Relaxed structures from a DFT study of B on Ga's site next to Mn on Ga's site in GaN (P63mc)

They can include metastable forms, forms that only their symmetry keeps from distorting, and reference structures, such as a clean host or a free molecule. Many lattices were held, and may come from another functional. Learned potentials proposed many of the starting structures, and made any amorphous part.

A supercell with the defect (1 B, 34 Ga, 1 Mn and 36 N atoms, charge +1, net moment 3 μB), relaxed in r2SCAN:
72
Lattice="-7.9599 2.7574 5.1846 7.9599 -2.7574 5.1846 4.7759 8.2721 5.1846" pbc="T T T"
N -0.016 1.825 1.954
Ga 1.567 0.855 2.496
Ga -1.617 0.916 2.601
N 6.373 -1.841 4.543
N 1.586 0.92 4.468
N 4.763 0.917 4.535
N 3.208 3.705 4.529
N -1.66 0.939 4.559
N -3.271 3.706 4.573
N -0.018 3.675 4.556
Ga 4.759 -0.931 5.179
Ga -3.295 1.828 5.198
Ga -0.017 1.824 5.176
Ga 3.168 1.849 5.167
Ga 6.376 1.81 5.183
Ga -1.598 4.614 5.2
Ga 1.598 4.601 5.187
Ga 4.827 4.63 5.185
Ga 3.265 7.357 5.194
N 6.366 7.324 6.864
N -4.783 4.599 7.032
N -3.192 1.833 7.135
N 3.153 1.833 7.144
N 6.356 1.819 7.148
N -1.589 4.587 7.144
N 4.776 4.579 7.139
N 7.962 4.582 7.142
N 3.186 7.356 7.139
N 4.74 -0.925 7.159
N 0.02 1.811 7.152
N 1.597 4.595 7.15
N 0.002 7.373 7.152
Ga 4.798 6.44 7.709
Ga 7.927 6.435 7.715
Ga -1.596 0.91 7.771
Ga 1.594 0.865 7.81
Ga 4.752 0.921 7.75
Ga 7.959 0.906 7.783
Ga -3.172 3.661 7.768
Ga 0.012 3.658 7.777
Ga 3.187 3.677 7.779
Ga 6.373 3.667 7.783
Ga 9.563 3.683 7.786
Ga -1.582 6.433 7.779
Ga 1.594 6.444 7.78
Ga -4.768 6.467 7.756
Ga -0.054 9.207 7.829
N 0.029 3.622 9.736
N 6.382 3.683 9.739
N 9.605 3.686 9.743
N -1.583 6.405 9.731
N 7.949 6.439 9.682
N 1.571 6.46 9.739
N 4.783 6.452 9.679
N 3.203 3.642 9.773
N -2.948 9.308 9.823
N -0.241 9.294 9.821
N 1.649 0.607 9.86
Mn 3.115 1.787 10.34
Ga 6.37 7.359 10.34
Ga 0.016 1.772 10.383
Ga 1.579 4.61 10.381
Ga 4.799 4.626 10.374
Ga 7.988 4.611 10.37
Ga -0.043 7.385 10.379
Ga 3.187 7.353 10.371
B -1.589 10.053 10.383
N 1.583 4.596 12.328
N 4.791 4.623 12.337
N 3.21 7.338 12.339
N 6.368 7.357 12.282
Ga 4.823 6.462 13.017

A supercell with the defect (1 B, 34 Ga, 1 Mn and 36 N atoms, charge +1, net moment 3 μB), relaxed in HSE06:
72
Lattice="-7.9599 2.7574 5.1846 7.9599 -2.7574 5.1846 4.7759 8.2721 5.1846" pbc="T T T"
N -0.018 1.825 1.955
Ga 1.563 0.854 2.495
Ga -1.618 0.915 2.601
N 6.372 -1.842 4.544
N 1.586 0.92 4.467
N 4.764 0.917 4.535
N 3.208 3.705 4.528
N -1.66 0.938 4.56
N -3.267 3.703 4.574
N -0.018 3.674 4.557
Ga 4.758 -0.931 5.177
Ga -3.295 1.825 5.201
Ga -0.017 1.825 5.174
Ga 3.169 1.85 5.164
Ga 6.375 1.811 5.182
Ga -1.593 4.618 5.202
Ga 1.598 4.602 5.186
Ga 4.828 4.631 5.185
Ga 3.264 7.358 5.195
N 6.366 7.324 6.865
N -4.783 4.599 7.036
N -3.191 1.832 7.137
N 3.154 1.833 7.144
N 6.356 1.819 7.149
N -1.588 4.588 7.145
N 1.597 4.595 7.15
N 4.777 4.579 7.139
N 7.962 4.581 7.142
N 3.186 7.355 7.14
N 4.741 -0.925 7.159
N 0.02 1.811 7.154
N 0.002 7.374 7.154
Ga 4.752 0.92 7.744
Ga 4.796 6.438 7.707
Ga 7.928 6.433 7.713
Ga -1.595 0.909 7.771
Ga 1.593 0.864 7.804
Ga 7.958 0.906 7.782
Ga -3.167 3.659 7.768
Ga 0.013 3.658 7.777
Ga 3.188 3.678 7.777
Ga 6.373 3.668 7.783
Ga 9.562 3.682 7.785
Ga -1.582 6.434 7.78
Ga 1.594 6.443 7.779
Ga -4.767 6.473 7.755
Ga -0.054 9.208 7.827
N 0.029 3.622 9.737
N 6.382 3.684 9.741
N 9.604 3.685 9.743
N -1.584 6.406 9.732
N 7.949 6.44 9.682
N 1.571 6.46 9.74
N 4.783 6.452 9.679
N 3.206 3.648 9.773
N -2.948 9.308 9.824
N -0.24 9.294 9.823
N 1.648 0.604 9.862
Mn 3.117 1.784 10.34
Ga 6.37 7.359 10.338
Ga 0.01 1.774 10.385
Ga 1.579 4.609 10.381
Ga 4.8 4.626 10.374
Ga 7.987 4.612 10.369
Ga -0.045 7.384 10.379
Ga 3.186 7.351 10.37
B -1.589 10.053 10.383
N 1.582 4.596 12.329
N 4.792 4.624 12.339
N 3.209 7.338 12.339
N 6.368 7.357 12.281
Ga 4.824 6.464 13.015

A supercell with the defect (1 B, 34 Ga, 1 Mn and 36 N atoms, charge +1, net moment 3 μB), relaxed in PBEsol:
72
Lattice="-7.9599 2.7574 5.1846 7.9599 -2.7574 5.1846 4.7759 8.2721 5.1846" pbc="T T T"
N -0.015 1.825 1.953
Ga 1.568 0.855 2.493
Ga -1.616 0.916 2.6
N 6.376 -1.84 4.542
N 1.586 0.92 4.464
N 4.763 0.917 4.533
N 3.207 3.706 4.529
N -1.659 0.939 4.559
N -3.283 3.708 4.575
N -0.019 3.675 4.556
Ga 4.76 -0.93 5.178
Ga -3.297 1.828 5.197
Ga -0.017 1.824 5.175
Ga 3.168 1.849 5.165
Ga 6.374 1.81 5.183
Ga -1.602 4.614 5.199
Ga 1.597 4.602 5.188
Ga 4.826 4.631 5.185
Ga 3.266 7.357 5.194
N 6.367 7.324 6.859
N -4.784 4.607 7.02
N -3.192 1.833 7.135
N 3.153 1.833 7.14
N 6.355 1.819 7.149
N -1.591 4.588 7.142
N 4.774 4.578 7.141
N 7.962 4.582 7.142
N 3.187 7.356 7.139
N 4.741 -0.925 7.159
N 0.022 1.811 7.153
N 1.597 4.595 7.152
N 0.002 7.373 7.153
Ga 4.798 6.44 7.709
Ga 7.927 6.435 7.715
Ga -1.595 0.911 7.77
Ga 1.597 0.867 7.812
Ga 4.75 0.921 7.751
Ga 7.958 0.906 7.783
Ga -3.173 3.662 7.766
Ga 0.011 3.659 7.777
Ga 3.186 3.674 7.783
Ga 6.373 3.668 7.783
Ga 9.563 3.683 7.786
Ga -1.583 6.433 7.78
Ga 1.595 6.444 7.78
Ga -4.769 6.471 7.757
Ga -0.053 9.207 7.829
N 0.028 3.624 9.735
N 6.381 3.683 9.739
N 9.605 3.686 9.743
N -1.583 6.406 9.731
N 7.95 6.439 9.682
N 1.573 6.459 9.739
N 4.783 6.451 9.679
N 3.201 3.629 9.781
N -2.944 9.31 9.824
N -0.243 9.294 9.822
N 1.662 0.603 9.865
Mn 3.116 1.781 10.346
Ga 6.371 7.359 10.34
Ga 0.021 1.774 10.382
Ga 1.579 4.607 10.383
Ga 4.797 4.622 10.376
Ga 7.987 4.611 10.371
Ga -0.042 7.383 10.379
Ga 3.187 7.352 10.371
B -1.586 10.052 10.384
N 1.581 4.598 12.329
N 4.791 4.624 12.338
N 3.21 7.338 12.339
N 6.369 7.359 12.283
Ga 4.824 6.464 13.018

A supercell with the defect (1 B, 34 Ga, 1 Mn and 36 N atoms, charge +1, net moment 3 μB), relaxed in RPBE:
72
Lattice="-7.9599 2.7574 5.1846 7.9599 -2.7574 5.1846 4.7759 8.2721 5.1846" pbc="T T T"
N -0.015 1.825 1.953
Ga 1.569 0.852 2.492
Ga -1.616 0.916 2.601
N 6.374 -1.84 4.542
N 1.586 0.921 4.463
N 4.762 0.918 4.535
N 3.208 3.707 4.529
N -1.662 0.941 4.56
N -3.279 3.71 4.573
N -0.019 3.674 4.557
Ga 4.76 -0.931 5.18
Ga -3.3 1.828 5.196
Ga -0.017 1.823 5.175
Ga 6.377 1.807 5.183
Ga 3.166 1.851 5.167
Ga -1.602 4.614 5.199
Ga 1.596 4.601 5.188
Ga 4.827 4.632 5.184
Ga 3.269 7.356 5.193
N 6.367 7.323 6.852
N -4.784 4.606 7.024
N -3.192 1.834 7.135
N 3.15 1.834 7.143
N 6.356 1.818 7.15
N -1.591 4.587 7.143
N 4.775 4.578 7.141
N 7.963 4.581 7.142
N 3.187 7.356 7.139
N 4.74 -0.926 7.16
N 0.022 1.81 7.153
N 1.596 4.595 7.152
N 0.002 7.375 7.153
Ga 4.8 6.44 7.708
Ga 7.925 6.436 7.714
Ga -1.597 0.911 7.77
Ga 1.594 0.866 7.817
Ga 4.75 0.921 7.75
Ga 7.959 0.905 7.783
Ga -3.175 3.663 7.767
Ga 0.011 3.658 7.776
Ga 3.186 3.676 7.783
Ga 6.373 3.667 7.783
Ga 9.563 3.683 7.786
Ga -1.582 6.433 7.779
Ga 1.595 6.444 7.779
Ga -4.768 6.469 7.756
Ga -0.054 9.207 7.832
N 0.031 3.62 9.735
N 6.383 3.683 9.74
N 9.607 3.686 9.744
N -1.582 6.403 9.731
N 7.949 6.44 9.679
N 1.572 6.461 9.739
N 4.784 6.453 9.676
N 3.204 3.634 9.78
N -2.939 9.312 9.827
N -0.249 9.296 9.824
N 1.655 0.594 9.866
Mn 3.111 1.784 10.341
Ga 6.371 7.361 10.339
Ga 0.023 1.77 10.38
Ga 1.579 4.61 10.382
Ga 4.8 4.626 10.376
Ga 7.989 4.611 10.37
Ga -0.042 7.386 10.378
Ga 3.188 7.353 10.371
B -1.588 10.051 10.384
N 1.581 4.597 12.329
N 4.791 4.625 12.339
N 3.211 7.337 12.339
N 6.368 7.359 12.28
Ga 4.825 6.464 13.021
